Computed values

When tetragonal Mg2TiVIr2Zn2 (P-4m2, No. 115) is calculated with SevenNet-0 (machine-learned potential), the formation energy is -0.35 eV/atom.
We ran r2SCAN+rVV10 on rhombohedral TiSe2 (R-3m, No. 166) and found that its formation energy is -1.31 eV/atom.
We ran DFT (r2SCAN) on cubic TiGe (P213, No. 198) and found that its formation energy is -0.47 eV/atom.
We ran AM05 on tetragonal MoNbCN (P4/mmm, No. 123) (remark: doubtful: it includes the strain energy of another functional's geometry) and found that its formation energy is -0.43 eV/atom.